Calculated properties

Q: What does r²SCAN on PBEsol geometries give for a-Ni<sub>36</sub>Al<sub>54</sub>N<sub>10</sub> (melt-quench model) (remark: a learned potential made the glass)?
A: The electronic density of states at the Fermi energy is 0.30 states/(eV atom).

Task: estimate the r2SCAN result for a substrate-free layer, 1.1 nm thick, parallel to the (001) plane of ZrSi<sub>2</sub> (space group Cmcm, #63) (6-layer slab).
Answer: N(E<sub>F</sub>) 0.223 states/(eV atom)